We ran DFT-LDA on ordered Sn0.5Ge0.5 (P6_3mc, hexagonal) and found that its relative energy E_rel (reference: P-3m1 structure) is -80.22 meV/atom.
When Au3In (Cmmm) is calculated with DFT-LDA (remark: doubtful: it includes the strain energy of another functional's geometry), the relative energy E_rel (reference: P-3m1 structure) is 49.36 meV/atom.
We ran PW91 on LiSbS2 (C2/c, monoclinic) (remark: doubtful: it includes the strain energy of another functional's geometry) and found that its relative energy E_rel (reference: P-3m1 structure) is -51.76 meV/atom.
We ran r²SCAN on Hg2MgN2 (I4/mcm, tetragonal) (remark: doubtful: it includes the strain energy of another functional's geometry) and found that its relative energy E_rel (reference: P-3m1 structure) is 650.1 meV/atom.